gadolinium yttrium copper oxide (GdYCuO$_{4}$) [Cmcm] | HSE06 | DOS near E$_{F}$ (about ±0.4 eV): 0.087 states/eV per atom | spin polarization near E$_{F}$: 2.83 % | largest single-site spin moment (m$_{max}$): 6.922 μB
cubic Ba2ScRuO6 [Fm-3m], neutral Ba self-interstitial, simulation box of 30 atoms | PBEsol (remark: not the ground state; doubtful: the moment doesn't fit the electron count, so bands are partly filled on this k-mesh) | DOS near E$_{F}$ (about ±0.4 eV): 0.308 states/eV per atom | spin polarization near E$_{F}$: -6.89 % | total magnetization of the cell: 6.747 μB | largest single-site spin moment (m$_{max}$): 1.373 μB
indium tin antimonide (InSnSb) [R3m] | PBEsol | DOS near E$_{F}$ (about ±0.4 eV): 0.422 states/eV per atom
MoCr2 [Fd-3m] | TM | DOS near E$_{F}$ (about ±0.4 eV): 1.299 states/eV per atom
ordered YCu$_{2}$Ga$_{0.5}$Al$_{1.5}$ [C222] | HSE06 | DOS near E$_{F}$ (about ±0.4 eV): 0.405 states/eV per atom
Y$_{6}$Pd$_{3}$In$_{22}$Sn$_{2}$ intermetallic [P2], intermediate pair | HSE06 | DOS near E$_{F}$ (about ±0.4 eV): 0.337 states/eV per atom
TaNb3Se3S3 [Pm] | r2SCAN | DOS near E$_{F}$ (about ±0.4 eV): 0.438 states/eV per atom | arithmetic mean of the Voigt and Reuss shear moduli: 47.44 GPa | modulus of elasticity (Hill average): 118.3 GPa | energy relative to the composition-weighted average of Nb$_{4}$Se$_{3}$S$_{3}$ and Ta$_{4}$Se$_{3}$S$_{3}$ in their Pm forms: -5.857 meV per atom | isotropic Poisson ratio (VRH): 0.246 | aggregate compressional wave velocity V$_{P}$: 4.560 km/s
Co$_{7}$Ni$_{2}$Cu intermetallic [P3m1], Ru replacing Co (Ru$_\text{Co}$) (site 4 of 7), 14.3% Ru substitution | PBEsol+SOC | DOS near E$_{F}$ (about ±0.4 eV): 1.099 states/eV per atom | total magnetization of the cell: 10.59 μB | largest single-site spin moment (m$_{max}$): 1.674 μB | maximum absolute local orbital moment: 0.082 μB
lanthanum cobalt palladium carbide (La$_{2}$CoPdC) [P4/mmm] | PBEsol | DOS near E$_{F}$ (about ±0.4 eV): 0.549 states/eV per atom
ScRh$_{4}$Ga$_{3}$ intermetallic [Pmmm], neutral Rh-site vacancy (V$_\text{Rh}$) (next to 4 Ga and 4 Sc), supercell size: 32 atoms | r2SCAN | DOS near E$_{F}$ (about ±0.4 eV): 0.336 states/eV per atom
Mo$_{8}$Co$_{5}$Ir$_{3}$ intermetallic [Fmm2] | r2SCAN | DOS near E$_{F}$ (about ±0.4 eV): 0.858 states/eV per atom | energy relative to the composition-weighted average of MoIr and MoCo in their Pmma forms: 13.53 meV per atom
γ-TiAl [P4/mmm] | WC | DOS near E$_{F}$ (about ±0.4 eV): 0.898 states/eV per atom
LaAl [Cmcm] | vdW-DF3-opt1 | DOS near E$_{F}$ (about ±0.4 eV): 0.728 states/eV per atom
Ni$_{2}$BiSbAs$_{2}$ [P2$_{1}$] | SCAN | DOS near E$_{F}$ (about ±0.4 eV): 0.386 states/eV per atom
TaMo$_{3}$ intermetallic [P4/mmm], neutral Ta antisite on the Mo site (Ta$_\text{Mo}$) (next to 8 Mo), supercell size: 32 atoms | PBEsol | DOS near E$_{F}$ (about ±0.4 eV): 0.529 states/eV per atom
TaPd2 [Immm] | BEEF-vdW | DOS near E$_{F}$ (about ±0.4 eV): 0.592 states/eV per atom
AlB2-type CrB$_{2}$ [P6/mmm], Rh replacing Cr (Rh$_\text{Cr}$), sublattice concentration 1/8 | MGGAC | DOS near E$_{F}$ (about ±0.4 eV): 0.312 states/eV per atom | spin polarization near E$_{F}$: 24.48 % | total magnetization of the cell: 15.71 μB | largest single-site spin moment (m$_{max}$): 2.402 μB
Pd$_{3}$In$_{4}$ intermetallic [C2/m] | PBEsol | DOS near E$_{F}$ (about ±0.4 eV): 0.405 states/eV per atom
barium copper silicide (BaCu$_{2}$Si) [R$\bar{3}$m], neutral Si-site vacancy (V$_\text{Si}$), supercell size: 32 atoms | r2SCAN+SOC | DOS near E$_{F}$ (about ±0.4 eV): 0.450 states/eV per atom
Pt2Pd [I4/mmm] | HSE06 | DOS near E$_{F}$ (about ±0.4 eV): 1.147 states/eV per atom
A15 V$_{3}$Ge, W replacing vanadium (W$_\text{V}$), sublattice concentration 1/24 | rev-vdW-DF2 | DOS near E$_{F}$ (about ±0.4 eV): 1.246 states/eV per atom
tantalum molybdenum nitride (Ta$_{3}$MoN$_{2}$) [P3m1], P replacing N (P$_\text{N}$) (next to 6 Ta), sublattice concentration 1/8 | HSEsol (remark: doubtful: the cell isn't fully relaxed) | DOS near E$_{F}$ (about ±0.4 eV): 0.439 states/eV per atom
Pd$_{3}$AgZn intermetallic [C2/m], Li replacing Ag (Li$_\text{Ag}$), sublattice concentration 1/6 | r2SCAN+D3(BJ)+SOC | DOS near E$_{F}$ (about ±0.4 eV): 0.390 states/eV per atom
Nb$_{3}$W$_{3}$Mo intermetallic [Cm] | HSE06 | DOS near E$_{F}$ (about ±0.4 eV): 0.523 states/eV per atom
SrYGa$_{4}$ intermetallic [I$\bar{4}$m2] | r2SCAN | DOS near E$_{F}$ (about ±0.4 eV): 0.512 states/eV per atom
MnFePt$_{2}$Ni$_{2}$ intermetallic [P1] | PBEsol | DOS near E$_{F}$ (about ±0.4 eV): 1.316 states/eV per atom | largest single-site spin moment (m$_{max}$): 2.887 μB
Sc$_{6}$Bi$_{3}$TeS$_{2}$ [C2/m] | r2SCAN+SOC | DOS near E$_{F}$ (about ±0.4 eV): 0.531 states/eV per atom
ordered MgIn$_{4.5}$Ga$_{0.5}$ [P4/mmm], Sn replacing Mg (Sn$_\text{Mg}$), sublattice concentration 1/4 | HSE06 | DOS near E$_{F}$ (about ±0.4 eV): 0.386 states/eV per atom
CaRu$_{2}$Ga$_{3}$ intermetallic [Cmcm], Pd replacing Ru (Pd$_\text{Ru}$), sublattice concentration 1/8 | PBEsol | DOS near E$_{F}$ (about ±0.4 eV): 0.544 states/eV per atom
yttrium copper cobalt germanide (Y$_{2}$CuCo$_{3}$Ge$_{4}$) [P$\bar{4}$m2], neutral interstitial B (B$_\text{i}$), supercell size: 30 atoms | PBEsol | DOS near E$_{F}$ (about ±0.4 eV): 0.675 states/eV per atom | spin polarization near E$_{F}$: -4.69 % | largest single-site spin moment (m$_{max}$): 0.469 μB
Mg14YMn [P-6m2], neutral Mg vacancy (next to 10 Mg and 2 Y), 32-atom cell | HSE06 | DOS near E$_{F}$ (about ±0.4 eV): 0.424 states/eV per atom | spin polarization near E$_{F}$: -2.89 % | total magnetization of the cell: 9.525 μB
WPt2Ge3 [Pmc21] | HSE06 | DOS near E$_{F}$ (about ±0.4 eV): 0.172 states/eV per atom